First-principles data

## Ti_Ga-H complex near the a-Al₂O₃/a-InGaZnO₄ interface, a-InGaZnO₄ side of interface 1, d = 2.2 Å
HSE06 results
remark: one site in one model; includes a wider rearrangement of the stack; not checked against measurements
binding energy (positive if bound) relative to interstitial H 4.7 Å into the amorphous InGaZnO₄, Fermi level at the VBM of amorphous InGaZnO₄: -0.28 eV
E_b(H) referenced to H interstitial 4.7 Å inside a-InGaZnO₄, bound > 0, E_F = midgap of a-InGaZnO₄: -0.28 eV
hydrogen binding energy with respect to interstitial H 4.7 Å into amorphous InGaZnO₄ (positive = bound), Fermi level at the conduction-band minimum of amorphous InGaZnO₄: -0.28 eV